| compound | space group | case | theory | remark | result |
|---|---|---|---|---|---|
| Ir⁺ + F + 2e⁻ channel of gas-phase IrF electron ionization | - | - | PBE0-D3(BJ)//ωB97X-D3(BJ) | not checked against measurements; includes a large, rough spin-orbit shift; a ground state's spin is unsure | 0 K thermochemical limit for the reaction 12.80 eV |
| gas-phase dissociative ionization e⁻ + SnH3(NMe2) → SnH3 + NMe2⁺ + 2 e⁻ | - | - | r²SCAN-D4//ωB97X-D3(BJ) | not checked against measurements; a ground state's spin is unsure; the ion is taken intact, though it has a lower isomer | 0 K thermochemical limit for the reaction 10.87 eV |
| gas-phase reaction MoO(NEtMe)4 → MoO(NEtMe)3 + NEtMe | - | - | ωB97M-V//PBE0-D3(BJ) | not checked against measurements | BDE_298 130.9 kJ mol⁻¹; reaction free energy at 298 K and 1 bar 60 kJ mol⁻¹; reaction free energy at 500 K and 1 bar 13 kJ mol⁻¹; reaction free energy at 700 K and 1 bar -32 kJ mol⁻¹ |
| amorphous In-Ga-Zn oxide (In:Ga:Zn = 1:1:4) | - | Zn atom (bonded to 4 O at 1.88 to 2.04 Å), defect-free, quenched sample 2 | r²SCAN with semicore states | such values missed their lab check; a learned potential made the glass | ⁶⁷Zn NMR quadrupolar coupling parameter C_Q 32.7 MHz |
| low-cristobalite SiO2 (101) facet terminated by single silanols at 4.9/nm² | - | Cl atom (in CH3Cl3Mo; bonded to Mo; one of 3 alike) of the adsorbed product of the step O-MoCl4* + AlMe3 → O-MoMeCl3* + AlMe2Cl (earlier: MoCl5 binds at O-H and loses Cl as HCl), coverage 0.61 × 10¹⁴ cm⁻² | HSE06 ΔSCF on r²SCAN+rVV10 geometries | its lab check passed, but had no case like this; the product may have lower forms | Cl 2p3/2 XPS peak position on a binding-energy scale zeroed at the adsorbate-free surface's vacuum level and calibrated with one measured line 204.81 eV |
| thermal ALD CoSi film deposited on the cobalt/silicon-terminated (100) face of CoSi by pulsing Co(Me-amd)2 first and SiH3CH3 second | - | doses: 10 Pa for 2 s then 100 Pa for 10 s, with 5 s purges, Me-amd: N,N'-dimethylacetamidinate | a mean-field microkinetic model on rev-vdW-DF2 (worse than guessing on published processes) | this model missed its lab check; growth from the precursor alone may be false; the precursor already loosens a ligand as it lands; the model has no sink for the precursor's carbon, so any that stays limits growth; by-products leave only because the model's crowding weakens their binding; unlimited, CVD-like growth from an endless supply of gas, off the film's composition, with solid C favoured; the amount may depend on the film's assumed reach | net areal density of Co atoms added per cycle at 200 °C 3800 atoms/nm²; net areal density of Si atoms added per cycle at 200 °C 7600 atoms/nm² |
| hexagonal wurtzite AlN with a cation-site Mg fraction of 2.08% and an anion-site O fraction of 2.08% | - | cell and ions relaxed to zero stress, single Al47MgN47O SQS cell | r²SCAN+rVV10 | - | longitudinal bulk acoustic wave velocity along the c axis, open circuit 11.11 km/s |
| transition state of the gas-phase reaction HfCpCl3 + B(OH)(OSiH3)2 → Hf(OB(OSiH3)2)Cl3 + CpH | - | singlet path; second reactant: a molecular model of boron's hydroxyl; surface modeled: silica | ωB97X-D3(BJ) | another of the model's groups binds in the highest saddle, which may lie too low | length of the forming H–C bond 1.45 angstrom; Mayer bond order of the forming H-C bond 0.42 |
| NH2/OH/NH-terminated amorphous Si2N2O (1.7, 3.4 and 3.4 groups/nm², respectively) | - | reaction O-[C3H9Si]* + MoO2Cl2 → O-MoOCl2(O[C3H9Si])* at a full inhibitor layer of (dimethylamino)trimethylsilane (bound by SiMe3(NMe2) + H* → SiC3H9* + C2H7N; 2.5 per nm²), 1.18 nm² supercell | rev-vdW-DF2//r²SCAN+rVV10 | not checked against measurements; its edge-sharing tetrahedra may be unusually reactive; one patch of a glass that a learned potential made; the slab has a lower form | transition-state energy referenced to the reactants at infinite separation 1.45 eV; transition-state energy relative to the adsorbed state 1.82 eV; reaction energy from the separated reactants to the adsorbed products -0.05 eV |
| homogeneous gas-phase protolytic reaction between HfF4 and HI producing HfF3I and HF | - | - | transition-state theory with Eckart tunneling on ωB97M-V//ωB97X-D3(BJ) | this method missed its lab check on rates | log₁₀[k∞(100 °C)/(cm³ molec⁻¹ s⁻¹)] -17.4; log₁₀[k∞(200 °C)/(cm³ molec⁻¹ s⁻¹)] -16.4; log₁₀[k∞(300 °C)/(cm³ molec⁻¹ s⁻¹)] -15.7; log₁₀[k∞(400 °C)/(cm³ molec⁻¹ s⁻¹)] -15.2 |
| V_O + 2 H near the a-Al2O3/a-InGa3Zn2O8 interface | - | 0.4 Å deep in a-Al2O3, measured from interface 2 | DFT (r2SCAN) | one site in one model; a metastable level in HSE06; includes a wider rearrangement of the stack; the same calculation in HSE06 missed its lab check | trap energy ET − EV for the +1/0 transition, with respect to the a-InGa3Zn2O8 valence band 0.38 eV |
| bare Mo(110) versus amorphous Si3N4 with surface densities of 4.3 nm⁻² NH2 and 4.3 nm⁻² NH | - | initial uptake of Mo(CO)6 after the inhibitor 2,2,6,6-tetramethyl-3,5-heptanedione (enol) (100 Pa; a full layer wherever it stays), under 10 Pa of precursor | transition-state theory on rev-vdW-DF2//r²SCAN+rVV10 (no better than guessing on published processes) | this method missed its lab check on sticking probabilities; first steps on ideal surfaces, not a film's selectivity; one patch of a glass that a learned potential made; the slab has a lower form; this approach missed its lab check on selectivity; uptake on Mo(110) is rough | base-10 logarithm of the uptake rate on Mo(110) relative to Si3N4 at 150 °C 9.5; base-10 logarithm of the uptake rate on Mo(110) relative to Si3N4 at 250 °C 7.4; base-10 logarithm of the uptake rate on Mo(110) relative to Si3N4 at 350 °C 6.0 |
| Ti–I pair (neutral atoms, isolated) | - | state: lowest found, energy reference: free atoms | scalar-relativistic MP2 | not checked against measurements | interaction energy ΔE_int at 1.5 Å 24.46 eV; interaction energy ΔE_int at 1.6 Å 15.47 eV; interaction energy ΔE_int at 2.2 Å -1.832 eV; interaction energy ΔE_int at 2.4 Å -2.876 eV |
| CH3CCHC* → CH3C* + CHC* on Ni/Si-terminated NiSi(111) | - | - | harmonic transition-state theory on optB88-vdW//rev-vdW-DF2 | the same calculation in rev-vdW-DF2 missed its lab check on barriers | decadic logarithm of the forward rate coefficient in s⁻¹ at 200 °C -7.5; decadic logarithm of the forward rate coefficient in s⁻¹ at 300 °C -4.0; decadic logarithm of the forward rate coefficient in s⁻¹ at 400 °C -1.4; lg(k_rev/s⁻¹) at 300 °C, site-normalised, unit coverages 2.6 |
| InGaZnO4 | P2/m | Al on Ga's site next to a vacancy of Ga, Ga and Zn ordered in rows, charge -2, spin 1/2, about Cs symmetry, nucleus: In with 6 O at 2.16 to 2.24 Å, 3.08 Å from the atom with the most spin | DD-PBE0 on HSE06 geometries | - | CQ(¹¹⁵In) 197 MHz; net spin within the atom's Voronoi cell -0.002 electrons |
| amorphous mixed oxide of indium, gallium and zinc in the atomic proportions 2:2:1 | - | Ga atom (bonded to 4 O at 1.82 to 1.87 Å) (the higher in coupling of 2 such), defect-free, melt-quenched sample 8 | r²SCAN with semicore states | such values missed their lab check; a learned potential made the glass | ⁷¹Ga quadrupolar coupling constant C_Q 21.0 MHz |